Computed values

We ran r2SCAN+rVV10 on an I atom (bonded to Hf) of intact adsorbed HfI4 on hydroxylated (001) surface of anatase TiO₂ with 4.7 terminal OH groups per nm² (coverage 0.78 per nm²) (remark: the real surface's full reconstruction is left out) and found that its bond length d(I-Hf) is 2.75 angstrom and its z coordinate relative to the highest non-hydrogen atom of the slab without adsorbate is 3.7 angstrom.